VASP (PBEsol, Makov-Payne) predicts that a fourfold-coordinated vacancy adjacent to two Ti dopants in ZrO2 at Δμ(O) = −4.15 eV (remark: Fermi level 2 eV below the conduction edge) has a defect formation energy (DFE) of 0.00159 eV.

VASP (HSE06 single points, Freysoldt) predicts that an isolated Sn impurity in HfO2 at Δμ(O) = −1 eV (remark: Fermi level 2 eV below the conduction edge) has a defect formation energy (DFE) of 0.600 eV.